| Crystal | Space group | System | Functional | E_sol(Cu_Hf) [eV] | Solution energy of Cu on the Hf site at saturation [eV] | Cu_Hf defect relaxation volume ΔV_rel [Å^3] | Solute–vacancy binding energy of Cu substituting for Hf [eV] |
|---|---|---|---|---|---|---|---|
| Hf3Ge2 | P4/mbm | dilute Cu solute | DFT (r2SCAN) | 1.17 | 1.28 | -6.5 | 0.64 |